Calculated properties

| compound | symmetry | theory | bulk modulus [GPa] |
|---|---|---|---|
| NiZnAs | F-43m, No. 216 | DFT (PBEsol) | 127 |
| HgAl2SeTe3 | P1, No. 1 | DFT (PBEsol) | 31 |
| Ca2Pd3Ga | R-3m, No. 166 | DFT (PBEsol) | 99 |
| MgTa3C | Pm-3m, No. 221 | DFT-LDA | 207 |